{"compound": "YMnPt", "space_group": "Imma", "method": "r2SCAN", "heat of formation [eV atom⁻¹]": -0.8}
{"compound": "Rb2CuCl4·2H2O", "space_group": "P42/mnm", "method": "r2SCAN+rVV10", "heat of formation [eV atom⁻¹]": -1.4}
{"compound": "VRuP", "space_group": "Pmmn", "method": "PBEsol", "heat of formation [eV atom⁻¹]": -0.7}
{"compound": "Na3GdBr6", "space_group": "P21/c", "method": "r2SCAN+rVV10", "heat of formation [eV atom⁻¹]": -1.9}
{"compound": "RbKBiAs", "space_group": "P212121", "method": "r2SCAN+rVV10", "heat of formation [eV atom⁻¹]": -0.5}
{"compound": "TiVP2", "space_group": "Pnnm", "method": "r2SCAN", "heat of formation [eV atom⁻¹]": -1.1}
{"compound": "NaCa2TiO4", "space_group": "Cmmm", "method": "r2SCAN", "heat of formation [eV atom⁻¹]": -2.9}
{"compound": "Ta4Pt5Sn5", "space_group": "I-4", "method": "PBE", "heat of formation [eV atom⁻¹]": -0.5}
{"compound": "LiCuCr2S4", "space_group": "Imma", "method": "r2SCAN", "heat of formation [eV atom⁻¹]": -1.0}
{"compound": "LaMgIn", "space_group": "P-62m", "method": "r2SCAN", "heat of formation [eV atom⁻¹]": -0.5}
{"compound": "Ni3Sb2S2", "space_group": "R-3c", "method": "r2SCAN", "heat of formation [eV atom⁻¹]": -0.3}
{"compound": "NpCoGa7", "space_group": "P4mm", "method": "r2SCAN", "heat of formation [eV atom⁻¹]": -0.2}
{"compound": "MnNiAs", "space_group": "Pnma", "method": "r2SCAN", "heat of formation [eV atom⁻¹]": -0.4}
{"compound": "PtSnTe", "space_group": "P21/c", "method": "r2SCAN+rVV10", "heat of formation [eV atom⁻¹]": -0.6}
{"compound": "CsHfO2F", "space_group": "P4/mmm", "method": "HSE06", "heat of formation [eV atom⁻¹]": -3.0}
{"compound": "Au2AsS2", "space_group": "C2/m", "method": "r2SCAN+rVV10", "heat of formation [eV atom⁻¹]": -0.1}
{"compound": "Na2Ba2B10O17(OH)2", "space_group": "C2", "method": "r2SCAN", "heat of formation [eV atom⁻¹]": -2.6}
{"compound": "MgCuP", "space_group": "Pnma", "method": "HSEsol", "heat of formation [eV atom⁻¹]": -0.5}
{"compound": "Tl2HgO2", "space_group": "C2221", "method": "r2SCAN+rVV10", "heat of formation [eV atom⁻¹]": -0.6}
{"compound": "LaBi3Fe4O12", "space_group": "R3c", "method": "r2SCAN+U", "heat of formation [eV atom⁻¹]": -1.9}
{"compound": "Na2CuFe3O8", "space_group": "C2/m", "method": "r2SCAN", "heat of formation [eV atom⁻¹]": -1.4}
{"compound": "BaEuBe2Si2", "space_group": "P-3m1", "method": "r2SCAN", "heat of formation [eV atom⁻¹]": -0.3}
{"compound": "disodium ditelluride", "space_group": "P63/mmc", "method": "r2SCAN+rVV10", "heat of formation [eV atom⁻¹]": -0.8, "experiment": "NaTe (phase not stated): formation enthalpy = -41.4 kcal/mol (298 K)"}
{"compound": "KNbV2O8", "space_group": "Pmn21", "system": "no spin", "method": "r2SCAN+rVV10", "heat of formation [eV atom⁻¹]": -2.6}